Computed values

As measured, Eu (bcc, Im-3m) has an ordered moment of 5.9 μB (for Eu, helicoidal structure). Eu (#229) was studied in revPBE, where its spin magnetic moment μS on the europium atom equals 7.13 μ_B.

Within r2SCAN, EuTiO3 (#221) is found to have a spin magnetic moment μS on the europium atom of 6.66 μ_B.